crystal & symmetry & method & remark & formation energy from the elements [eV per atom] \\
\hline
MgAuCuSn & F-43m & DFT (r2SCAN) & - & -0.11 \\
InGaAlN$_{3}$ & P6$_{3}$mc & DFT-PBEsol & - & -0.59 \\
Al$_{3}$BP$_{4}$ & R3m & DFT (r2SCAN) & - & -0.47 \\
AgBa$_{2}$Br$_{5}$ & C2/c & r2SCAN+rVV10+SOC & doubtful: it includes the strain energy of another functional's geometry & -2.21 \\